Computed values

| crystal | space group | system | method | result |
|---|---|---|---|---|
| Mg₃Nb₂O₈(010) surface | Cmce | top layer O, then MgNb | DFT-r2SCAN | O surface-atom displacement along the outward normal, referenced to the slab center -0.08 Å |
| Mg₂NbRh₃(0001) surface | P3̄m1 | top layer half a plane of Rh, then Mg | DFT-r2SCAN | Rh surface-atom displacement along the outward normal, referenced to the slab center -0.41 Å |
| Ba₂MgH₆(101̄0) surface | P3̄m1 | top layer BaH, then 2 H | DFT-r2SCAN | Ba surface-atom displacement along the outward normal, referenced to the slab center -0.24 Å; H surface-atom displacement along the outward normal, referenced to the slab center 0.03 Å |
| Ca₂PdO₄(120) surface | Pbam | top layer half a plane of Pd, then O | DFT-r2SCAN | Pd surface-atom displacement along the outward normal, referenced to the slab center -0.66 Å |
| CaLa₂TiO₆(101̄) surface | P2₁/c | top layer O, then O and O | DFT-r2SCAN | O surface-atom displacement along the outward normal, referenced to the slab center -0.30 Å |
| Na₅MnO₄(110) surface | Pmn2₁ | top layer Na, then Na and O | r2SCAN+U | Na surface-atom displacement along the outward normal, referenced to the slab center 0.50 Å |
| HoCrB4 | Pbam | (010) surface, ending in 2 B over Ho | DFT-r2SCAN | B surface-atom displacement along the outward normal, referenced to the slab center -0.12 Å |
| β-MnB₄O₇(010) surface | - | top layer O, then 2 B, Mn, 4 O and 2 O | r2SCAN+U | O surface-atom displacement along the outward normal, referenced to the slab center -0.18 Å |